Simulation summary

Q: What does LAK on r²SCAN geometries give for an O atom (of a hydroxyl; neighbours In at 2.17 Å (which has 5 O), In at 2.29 Å (6 O), In at 2.37 Å (6 O); H at 0.986 Å; 0.99 Å from the defect) at interstitial H (charge +1; as a hydroxyl; nearest metals In at 2.5 Å, Ga at 2.7 Å, In at 2.7 Å, In at 2.8 Å and In at 3.1 Å) in amorphous 2:1:1 indium-gallium-zinc oxide (remark: such values missed their lab check; a learned potential made the glass; the sign means little, as η is near 1)?
A: The ¹⁷O quadrupolar coupling constant C_Q is -5.46 MHz and the EFG asymmetry parameter η is 0.83.

Q: What does HSE06 at r²SCAN's lattice give for the Mn_Ga-H_i complex in GaN (charge state +1, Cs symmetry)?
A: The H–N bond length at the defect is 1.011 Å and the d(H···N) from the defect H to the closest acceptor it faces is 2.541 Å.

Task: estimate the r²SCAN+rVV10 result for rock-salt GaN co-doped with 4.17 at.% Li and 8.33 at.% Zr (cation basis) (zero stress, one Ga42Zr4Li2N48 special quasirandom structure (SQS)).
Answer: effective coordination number (ECN) of N 5.8 and average bond length of N 2.119 Å

Q: What does rev-vdW-DF2//r²SCAN+rVV10 give for the etch step HBr(g) → Br (held as an anion, near the surface but with no covalent bond to it) + H (on 1 OH) (HBr splitting its H-Br bond, starting over Al and O) on amorphous Al2O3 with 7.2 OH per nm² (1.11 nm² cell) (remark: not checked against measurements; one patch of a glass that a learned potential made; the surface is metastable, as it has a lower form)?
A: The adsorption energy of the unreacted molecule (negative = exothermic) is -0.47 eV, the energy of the product relative to the separated reactants is -0.39 eV and the reaction energy of the same dissociation from separated reactants to the lowest-energy product found (bonding may differ from the equation) is -1.02 eV.

Task: estimate the r²SCAN+rVV10 result for the reaction [C2H3O2]* + HfCl4 → Cl* + [C2H3O2]HfCl3* at a full inhibitor layer of acetic acid (bound by AcOH + OH* → C2H3O2* + H2O; 3.9 per nm²), less one molecule per cell, on a-Ta2O5 slab with 4.7 surface OH per nm² (surface cell area 1.27 nm²) (remark: not checked against measurements; from a constrained structure, not a true saddle; one patch of a glass that a learned potential made; the slab has a lower form).
Answer: E_TS − E(separated reactants) -1.88 eV and transition-state energy relative to the adsorbed state 0.16 eV

Task: estimate the r²SCAN+rVV10 result for Y in place of Zr at the 180° domain wall on (010) in polar orthorhombic (Pca21) ZrO2 (with the tetragonal pattern kept and the polar layers in register, charge -1, defect at (0, 0, 0) of the non-polar parent's cell, one defect per 54 Å² of wall, wall moving with oxygen staying in its cation tetrahedron) (remark: not checked against measurements).
Answer: DW migration barrier, defect-free, same wall area 0.096 eV

Q: What does r²SCAN-D4//ωB97X-D3(BJ) give for the gas-phase dissociative ionization e⁻ + Et2O → CH3CH2OCH2CH2 + H⁺ + 2 e⁻ (parent molecule: diethyl ether)?
A: The minimum energy thermochemically required for the reaction at 0 K is 17.70 eV.

Q: What does optB86b-vdW on r²SCAN geometries give for vacancy-assisted Au migration in AlNi (Pm-3m, #221) (replacing nickel, with a nickel-site vacancy as its partner) (remark: not checked against measurements; an upper bound; activation energies built on it missed their lab check)?
A: The migration barrier in all three dimensions is 2.48 eV and the highest saddle-point energy for solute jumps, relative to the most stable solute–vacancy pair is 2.00 eV.

Task: estimate the r²SCAN+rVV10 result for a surface O atom (bonded to 2 Zn, and to C of the adsorbate; 0.8 Å below the adsorbate-free surface's top heavy atom) beside intact adsorbed hexafluorobutadiene on bare a-InGaZnO4 (at a coverage of 0.86/nm²) (remark: one small patch, and a learned potential made the glass; a bond of the surface opens).
Answer: d_min(O–Zn) 1.90 Å, longest O–Zn bond length 1.96 Å and substrate–adsorbate bond distance d(O–C) 1.36 Å

Task: estimate the rev-vdW-DF2 result for the surface reaction COH_ads → CO_ads + H_ads on single-crystal Mo(111).
Answer: breaking O-H bond distance at the TS 1.28 Å, ν‡ (magnitude of the imaginary frequency, fixed slab) 1463 1/cm, Bader charge on the adsorbate in the transition state (net) -1.21 e and zero-point energy contribution to the forward activation barrier -0.20 eV

Q: What does ωB97M-V//r²SCAN+rVV10 give for the reaction C-H* + SiMe3(NMe2) → C-SiMe3* + HNMe2 (ligand exchange on a hydrogen-ended surface) on diamond(111), with one H on each top C atom (0.88 nm² supercell) (remark: not checked against measurements; a structure isn't fully relaxed)?
A: The forward reaction barrier from the adsorbed state is 4.45 eV, the saddle-point energy relative to the separated reactants is 3.85 eV, the reverse activation barrier measured from the adsorbed final state is 2.96 eV and the overall barrier height, largest energy difference between any state and a later, higher one, counting desorption is 4.45 eV.

Task: estimate the r²SCAN+rVV10 result for (diisopropylamino)silane adsorbed on methyl-functionalized amorphous SiO2 (model of SiOCH) with 2.8 Si-CH3/nm² and 1.4 OH/nm² (surface cell area 1.45 nm²) (remark: one patch of a glass that a learned potential made; the slab may have a lower form).
Answer: Δμ per cell on adsorption (positive for positive end outward) 0.12 e Å, zero-point energy correction to the adsorption energy 0.06 eV and harmonic-limit adsorption entropy at 250 °C, 1 bar -204 J/(mol K)

Task: estimate the transition-state theory on rev-vdW-DF2//r²SCAN+rVV10 result for MoO2Cl2 adsorbed on a full inhibitor layer of 1,2-ethanedithiol (bound by ethanedithiol + NH2* → C2H5S2* + NH3; 3.4 per nm²), less one molecule per cell, on a-Si3N4 surface bearing 4.3 NH2 groups and 4.3 NH groups per nm² (cell footprint 1.16 nm², gas pressure set to 10 Pa) (remark: not checked against measurements; one patch of a glass that a learned potential made; the reference layer relaxed to a lower form; the slab has a lower form; with estimated vibrations).
Answer: log10 of the equilibrium fractional coverage by the intact molecule at 400 °C, ignoring reactions -9.7

Task: estimate the r²SCAN+rVV10//rev-vdW-DF2 result for CH3CHNCH3 adsorbed on Al/Sc-terminated Al3Sc(111) (remark: the same calculation in rev-vdW-DF2 missed its lab check).
Answer: E_ad (negative = bound) -1.93 eV and formation energy w.r.t. CH4(g) + NH3(g) + H2(g) 1.97 eV

Task: estimate the PBEsol result for randomly placed interstitial C atoms in Cu (Fm-3m) (2.9 per 100 lattice sites).
Answer: N(E_F) 0.31 states/(eV atom)

Q: What does PBEsol + Landauer transport give for Zn at the (10-12)[1-210] symmetric tilt boundary in hexagonal close-packed Ru (solute in place of Ru, solute density per area 1.46 nm⁻²) (remark: the same calculation in r2SCAN missed its lab check on pure metals' clean boundaries; may not be converged)?
A: The RA_doped − RA_clean is 0.011 fΩ m², the specific resistance is 0.556 fΩ m², the average probability of electron reflection is 49.1 % and the area-normalised Landauer conductance, G/A is 0.8830 ×10¹⁵ S/m².